First-principles data

bare TiN(100) surface, inhibitor layer of CF3COOH (bound by CF3COOH → C2O2F3* + ½ H2), 1.78 nm² surface unit cell, packing density 0.6 molecules/nm²; r2SCAN+rVV10; mean interatomic distance of the O-Ti bonds to the surface: 2.12 Å; mean net Bader charge of the largest adsorbed fragment per molecule: -0.81 e; Δμ per cell vs. the uninhibited surface (positive for positive end outward): -0.62 e Å
amorphous TiO2 with 4.1 OH/nm², full inhibitor layer of acetylacetone (enol) (bound by Hacac + OH* → C5H7O2* + H2O), 1.46 nm² surface unit cell, packing density 2.0 molecules/nm²; r2SCAN+rVV10 (remark: one patch of a glass that a learned potential made; sensitive to the site); mean interatomic distance of the O-Ti bonds to the surface: 2.01 Å; mean net Bader charge of the largest adsorbed fragment per molecule: -0.61 e; Δμ per cell vs. the uninhibited surface (positive for positive end outward): 1.49 e Å